Calculated properties

Task: estimate the HSE06 ΔSCF on r²SCAN+rVV10 geometries result for a C atom (bonded to 3 H and Al; one of 2 alike) of intact adsorbed AlMe2(OiPr) on α-cristobalite SiO₂(101) slab terminated by 2.4 Me3SiO and 2.4 OH groups per nm² of surface (coverage 0.61 × 10¹⁴ cm⁻²) (remark: not checked against measurements; one of several forms of this termination).
Answer: core-level C 1s binding-energy shift (relative to C bonded to 3 H and Al in gaseous AlMe2(OiPr)) -2.17 eV

Task: estimate the r²SCAN ΔSCF on r²SCAN+rVV10 geometries result for a C atom (bonded to H and 2 N) of intact adsorbed imidazole on (2×2)-O/Ru(0001) (0.25 ML, hcp hollow) (coverage 0.99 × 10¹⁴ cm⁻²) (remark: not checked against measurements).
Answer: core-level C 1s binding-energy shift (relative to C bonded to H and 2 N in gaseous imidazole, after adding the adsorbate-free surface's work function) -0.71 eV, initial-state part of the C 1s shift (relative to C bonded to H and 2 N in gaseous imidazole, after adding the adsorbate-free surface's work function) 2.04 eV and final-state (screening) part of the C 1s shift (relative to C bonded to H and 2 N in gaseous imidazole, after adding the adsorbate-free surface's work function) -2.75 eV